DFT results

formula, case, method, atomic charge of the reacting F atom at the transition state from Bader analysis [e], atomic charge of the reacting S atom at the transition state from Bader analysis [e], atomic charge of the reacting Cl atom at the transition state from Bader analysis [e]
(01-12) surface of α-AlF3 at its pentacoordinate site, "ligand transfer F* + SOCl2 → Cl* + SOFCl, which hands Cl to a top Al atom (originally bonded to 5 F), 1.92 nm² supercell", r2SCAN+rVV10, -0.77, 1.95, -0.75